When the Tl_Pb defect in PbAs2O6 in P-31m is calculated with r2SCAN with HSE06 band edges, the unpaired electrons (charge +1) is 0.00, the unpaired electrons (charge 0) is 1 and the unpaired electrons (charge -1) is 0.00.

We ran HSE06 on a F_i-Ti_Si pair in 4H-SiC in P63mc and found that its transition level above valence band (+1/-1) is 1.26 eV and its transition level below conduction band (+1/-1) is 1.89 eV.